hexagonal niobium disilicide [P6_222], substrate-free layer, 0.66 nm thick, parallel to the (0001) plane, 3-layer slab by DFT (r2SCAN) (remark: not checked against measurements) → energy per atom relative to the bulk crystal at 0 K 0.654 eV per atom, excess energy per unit nominal surface area at 0 K 2.36 J m⁻²
the aqueous conversion of [SnCl(H2O)3]⁺ (seesaw, singlet) to [SnCl(H2O)4]⁺ (square pyramidal, singlet), balanced by liquid water by r²SCAN-D4/SMD//B3LYP-D4 with no outer waters (remark: not checked against measurements) → standard-state Gibbs free energy change (25 °C) 10.4 kJ/mol
InGaZnO4 with an amorphous structure, O atom (bonded to 2 Ga and 2 Zn; 3.98 Å from the defect) at an O vacancy (charge 0; the missing O was bonded to 2 In, 1 Ga and 1 Zn; nearest metals In at 1.9 Å, Zn at 2.0 Å, Ga at 2.0 Å, In at 2.1 Å and Zn at 3.3 Å) by DFT (r2SCAN) (remark: not checked against measurements; a learned potential made the glass; with the core hole its sign may differ) → O 1s binding energy shift in the initial-state approximation, relative to the O mean in the pristine film 0.12 eV, O 1s binding energy shift without final-state effects, relative to the same atom in the absence of the defect 0.11 eV
two-dimensional α-type In2Se3 monolayer, at -1% biaxial strain, in a form with sixfold metals and the middle anion moved towards a lower metal, on the polar form's lattice by DFT-LDA (remark: not checked against measurements) → total-energy difference E − E(polar) -43.02 meV per 5-atom cell
an adlayer of Al(CH3) on Ir(111), 1.03 nm² cell by rev-vdW-DF2 → eΦ at an adsorbate coverage of 5.8 per nm² 4.53 eV, Bader net charge per adsorbed species (mean) at 5.8/nm² 1.34 e, eΦ at an adsorbate coverage of 6.8 per nm² 4.48 eV, Bader net charge per adsorbed species (mean) at 6.8/nm² 1.34 e, eΦ at an adsorbate coverage of 8.7 per nm² 4.46 eV, Bader net charge per adsorbed species (mean) at 8.7/nm² 1.32 e
Hf(NEt2)4 adsorbed on amorphous HfO2 with 6.7 OH per nm², molecular adsorption, coverage 0.42 nm⁻² by r²SCAN+rVV10 (remark: not checked against measurements; one small patch, and a learned potential made the glass; at best metastable, as a reacted form is lower in r2SCAN+rVV10) → adsorbate binding energy E_b (more negative = stronger binding) -1.51 eV
magnesium-doped wurtzite ZnO (66.7% of cation sites), (0001) layer biaxially strained by -1%, one Mg32Zn16O48 quasirandom cell, no configurational averaging by r²SCAN+rVV10 → mean in-plane Born effective charge of Mg (plane normal to c) 1.85 e, average Born effective charge of Mg along the c axis 1.92 e, mean in-plane Born effective charge of Zn (plane normal to c) 1.93 e, average Born effective charge of Zn along the c axis 1.99 e, mean in-plane Born effective charge of O (plane normal to c) -1.88 e, average Born effective charge of O along the c axis -1.94 e
Co substituting for Al at the (211) twin boundary in θ-CuAl2, with 2.71 solute atoms per square nanometre by PBEsol + Landauer transport (remark: the same calculation in r2SCAN missed its lab check on pure metals' clean boundaries; may include another fault beside the boundary; what a magnetic solute adds depends strongly on the functional; the functionals differ on the solute's moment; may not be converged; its magnetic state is unsure) → additional specific resistance due to the solute 0.443 fΩ m², Sharvin-corrected specific resistance 1.31 fΩ m², ⟨R⟩, average electron reflection probability 56.4 %, Landauer conductance per unit cross-sectional area 0.4306 ×10¹⁵ S/m²
Ru (0001), bare, RuO4 adsorbed on a full inhibitor layer of trichloro(propyl)silane (bound by Si(nPr)Cl3 → SiC3H7Cl* + 2 Cl*; 1.3 per nm²), A = 1.57 nm² per cell by transition-state theory on r²SCAN+rVV10 (remark: not checked against measurements; with estimated vibrations) → k_B T² d ln k_des/dT for molecular desorption at 250 °C 4.68 eV, lg(A/s⁻¹) for desorption of the undissociated molecule, T = 250 °C 17.7, log10 k_des (k_des in s⁻¹) for desorption of the intact molecule at 150 °C -38.0, log10 k_des (k_des in s⁻¹) for desorption of the intact molecule at 250 °C -27.4, log10 k_des (k_des in s⁻¹) for desorption of the intact molecule at 350 °C -20.1
aqueous equilibrium [CeF5(H2O)2]⁻ + F⁻ ⇌ [CeF6]²⁻ + 2 H2O by r²SCAN-D4/SMD//B3LYP-D4 with 12 explicit outer waters (remark: the same calculation in ωB97M-V/SMD missed its lab check; the method's mean absolute error on like measurements is 1.9 log units) → common logarithm of the equilibrium binding constant at 25 °C -1.8
3C-silicon carbide [F-43m], Br_C center by r²SCAN with HSE06 band edges → ε(+2/+1) − E_v 1.78 eV, E_c − ε(+2/+1) 0.45 eV
beryllium-doped wurtzite ZnO (8.33% of cation sites), (0001) film, ε_xx = ε_yy = -1%, single SQS cell (Zn44Be4O48), single ferroelectric domain by DFT (r2SCAN) (remark: the same calculation in r2SCAN+rVV10 missed its lab check) → effective piezoelectric coefficient d33,f of a clamped film along the film normal 4.34 pm/V
polar orthorhombic (Pca21) ZrO2 with N on 3.12% of the anion sites and F on 3.12% of the anion sites, Zr32O60N2F2 cell at its equilibrium lattice parameters by DFT-LDA → mean strain-clamped static permittivity, electronic plus ionic 24.0, static dielectric constant for E ∥ a (long axis), clamped cell 21.1, ε_22(0), electronic plus ionic, at fixed strain 25.4, static dielectric constant along the polar c axis at fixed strain 25.5
CH3CHC(O)CCHC adsorbed on the Mo(110) surface by optB88-vdW//rev-vdW-DF2 (remark: the same calculation in rev-vdW-DF2 missed its lab check) → ΔE_f (vs. CH4(g), H2O(g), H2(g)) 4.36 eV
sinoite (disilicon dinitride oxide), H_i center, charge 0, spin 1/2, about Cs symmetry, nucleus: O with 2 Si at 1.62 to 1.63 Å, 2.81 Å from the atom with the most spin by hybrid DFT (HSE06) (remark: this charge is never the stable one) → ¹⁷O A_iso -0.38 MHz, electron–nuclear dipolar coupling constant T for ¹⁷O (A∥ = A_iso + 2T) -1.07 MHz, ¹⁷O quadrupolar coupling constant C_Q -5.41 MHz, quadrupole asymmetry parameter 0.09, spin-up minus spin-down electron count in the atom's Voronoi cell 0.005 electrons, l = 1 component of the spin population in the atom's PAW sphere 0.003 electrons
reaction AsH2(OH)(g) + e⁻ → AsH2(g) + OH⁻(g) by PBE0-D3(BJ)//ωB97X-D3(BJ) (remark: not checked against measurements) → 0 K thermochemical threshold energy 1.58 eV